{"formula": "SiC", "sg": "P63mc", "case": "Al on Si's site at the Si core of the basal 90° Shockley partial, 4H polytype, Burgers vector 1/3⟨1-100⟩, line along ⟨11-20⟩, glide plane (0001), core structure: glide set, with the single-period reconstruction, one defect per 12.3 Å of line", "xc": "HSE06 on r2SCAN geometries", "remark": "the same calculation in r2SCAN missed its lab check in Si", "defect–dislocation binding energy for q = -1, positive for attraction [eV]": 0.47}
{"formula": "cubic GaP", "sg": "F-43m, cubic", "case": "Si_P at the P core of the perfect 60° dislocation, Burgers vector 1/2⟨110⟩, line along ⟨110⟩, glide plane (111), core structure: glide set, with a 5/7 ring and a single period, one defect per 15.4 Å of line", "xc": "r2SCAN meta-GGA", "remark": "this method missed its lab check in Si; includes the potential of a charged line, which depends on the cell", "defect–dislocation binding energy at E_F = E_V + 0.38 eV, positive for attraction [eV]": 1.89, "defect–dislocation binding energy at E_F = E_V + 1.11 eV, positive for attraction [eV]": 0.43}
{"formula": "Si", "sg": "Fd-3m", "case": "Pt on Si's site at the perfect screw dislocation, Burgers vector 1/2⟨110⟩, line along ⟨110⟩, core structure: glide set, reconstructed with a double period, one defect per 15.4 Å of line", "xc": "r2SCAN meta-GGA", "remark": "this method missed its lab check", "defect–dislocation binding energy at E_F = E_V + 0.21 eV, positive for attraction [eV]": 1.47, "defect–dislocation binding energy at E_F = E_V + 0.57 eV, positive for attraction [eV]": 1.51}